DFT results

When Cu$_{16}$Cd$_7$ZnSi$_8$S$_{32}$(110) surface (Cm, #8) is calculated with r²SCAN, the γ$_{surf}$ is 0.3 J m⁻². We ran r²SCAN on Gd$_3$GaN(210) surface (Pm$\bar{3}$m, #221) and found that its γ$_{surf}$ is 1.3 J m⁻². We ran GGA-PBEsol on La$_3$Ru$_8$B$_6$(010) surface (Fmmm, #69) and found that its γ$_{surf}$ is 1.9 J m⁻². We ran r²SCAN on the (01-18) surface of MgB9N (R-3m) and found that its γ$_{surf}$ is 3.1 J m⁻². When Y$_2$Mo$_4$O$_{15}$(011) surface (P2$_1$/c, #14) is calculated with r²SCAN, the γ$_{surf}$ is 0.5 J m⁻². When Hf$_2$Zn(110) surface (I4/mmm, #139) is calculated with r²SCAN, the γ$_{surf}$ is 2.0 J m⁻². When K$_2$CuVSe$_4$(013) surface (Fddd, #70) is calculated with r²SCAN, the γ$_{surf}$ is 0.2 J m⁻². We ran r²SCAN on the (111) surface of Rb(O2)3 (C2/c) (remark: perhaps lowered by a distortion) and found that its γ$_{surf}$ is 0.1 J m⁻². We ran r²SCAN on Mn$_5$Co$_6$Al(001) surface (Cmmm, #65) and found that its γ$_{surf}$ is 2.3 J m⁻². We ran r2SCAN+rVV10 on the (10-1) surface of Na2HfTe3 (C2/m) and found that its γ$_{surf}$ is 0.4 J m⁻². We ran r2SCAN+rVV10 on MgCd$_2$S$_3$(010) surface (Cmc2$_1$, #36) and found that its γ$_{surf}$ is 0.6 J m⁻². When Y$_4$Se$_3$S$_2$(201) surface (C2/m, #12) is calculated with r²SCAN, the γ$_{surf}$ is 0.5 J m⁻². When CuHgSe$_2$(116) surface (I$\bar{4}$2d, #122) is calculated with r²SCAN, the γ$_{surf}$ is 0.3 J m⁻². When SrZrO$_3$(010) surface (Cmcm, #63) is calculated with r2SCAN+rVV10, the γ$_{surf}$ is 1.4 J m⁻². We ran r²SCAN on the (0001) surface of Ti2C (R-3m) and found that its γ$_{surf}$ is 2.0 J m⁻². When α-Nb$_2$C(101) surface (Pnma, #62) is calculated with r2SCAN+rVV10, the γ$_{surf}$ is 3.2 J m⁻².